Calculated properties

## CrNiSe4 in C2/m, no. 12
r2SCAN+rVV10 results
bulk modulus B: 48 GPa

## Nb3S4 in C2/m
r2SCAN meta-GGA results
bulk modulus B: 110 GPa

## AgMg2Sr8 in C2/m, no. 12
r2SCAN meta-GGA results
bulk modulus B: 16 GPa

## CrCa2N3 in C2/c, no. 15
r2SCAN meta-GGA results
bulk modulus B: 99 GPa

## Dy4Ir7Ge6 in Im-3m
r2SCAN meta-GGA results
bulk modulus B: 174 GPa

## Zn6Ag5Sc in Immm, no. 71
r2SCAN meta-GGA results
bulk modulus B: 97 GPa

## Al2ZnTe3Se in P1, no. 1
r2SCAN+rVV10 results
bulk modulus B: 39 GPa

## Ir9La2B6 in P6/mmm, no. 191
r2SCAN meta-GGA results
bulk modulus B: 246 GPa

## TiNi4Ga3 in P4/mmm
r2SCAN meta-GGA results
bulk modulus B: 179 GPa

## Nb4AlSiC2 in P-6m2
r2SCAN meta-GGA results
bulk modulus B: 196 GPa

## Y2OTe2 in Ibam, no. 72
r2SCAN+rVV10 results
bulk modulus B: 72 GPa

## MnCuP2S6 in C2, no. 5
r2SCAN+rVV10 results
bulk modulus B: 33 GPa